Simulation summary

[r2SCAN] monoclinic MgB2Se3S (Cm, monoclinic): ρ_calc = 3.762 g/cc, mean nearest-neighbour (NN) spacing = 2.080 Å, a = 10.02 Å, unit-cell edge length b = 5.447 Å, c-axis length = 7.042 Å, lattice angle β of the conventional cell = 133.7 °
[r2SCAN] monoclinic CuAgAl2Br8 (C2, monoclinic): ρ_calc = 3.785 g/cc, mean nearest-neighbour (NN) spacing = 2.361 Å, a = 8.405 Å, unit-cell edge length b = 10.63 Å, c-axis length = 8.487 Å, lattice angle β of the conventional cell = 90.11 °
[r2SCAN] HfWCS (P-6m2): ρ_calc = 12.16 g/cc, mean nearest-neighbour (NN) spacing = 2.302 Å, a = 3.329 Å, c-axis length = 11.56 Å, mean distance between the tungsten site and the 3 closest atoms = 2.152 Å
[r2SCAN] rhombohedral FeAuF6 (R-3, rhombohedral): ρ_calc = 5.583 g/cc, mean nearest-neighbour (NN) spacing = 1.936 Å, a = 5.180 Å, c-axis length = 14.09 Å, mean distance between the iron site and the 6 closest atoms = 1.911 Å